Computed values

DFT (r2SCAN) gives the (101) surface of V2Ru (I4/mmm) a work function of 3.70 eV.
DFT (r2SCAN) gives a (101)-oriented TaW₂B₃ surface (Cmcm) a work function of 4.60 eV.
DFT (r2SCAN) predicts that the (101) surface of HoPd2Si (Pnma) has a work function of 3.19 eV.
DFT (r2SCAN) predicts that a (100)-oriented Ni₄TlPb₄Bi₈ surface (P2₁) (NSP calculation) has a work function of 3.77 eV.
DFT (r2SCAN) predicts that a (121)-oriented RaNi₂P₄ surface (Immm) (NSP calculation) has a work function of 3.69 eV.
r²SCAN+rVV10 gives a (331)-oriented NiRhAl₂ surface (Fm3̄m) (NSP calculation) a work function of 4.75 eV.
DFT (r2SCAN) predicts that a (105)-oriented ThCr2Si2-type LaIr₂Si₂ surface has a work function of 3.49 eV.
DFT (r2SCAN) gives a (131)-oriented TaGa₂ surface (Cmcm) a work function of 4.40 eV.
r²SCAN+rVV10 predicts that a (116)-oriented Pd₄Pt₂Au₃Bi surface (I4/mmm) has a work function of 4.99 eV.
r²SCAN+rVV10 predicts that a (041)-oriented Mg₂In₃ surface (Cmmm) has a work function of 3.89 eV.
DFT-PBEsol predicts that the (112) surface of HfAl2Ge (I4/mmm) has a work function of 4.32 eV.
DFT (r2SCAN) gives a (011̄5)-oriented Zr₂Fe₃Co surface (R3̄m) a work function of 3.84 eV.
DFT (r2SCAN) predicts that the (0001) surface of V3Ga2N2 (P-6m2) has a work function of 4.49 eV.
DFT (r2SCAN) gives a (101̄)-oriented Ti₂VN₃ surface (C2/m) a work function of 2.87 eV.
DFT (r2SCAN) predicts that a (123̄2)-oriented Zr₂W₃Re surface (R3̄m) has a work function of 3.85 eV.
DFT (r2SCAN) gives a (121)-oriented Rh₃BO₆ surface (Pnma) a work function of 5.60 eV.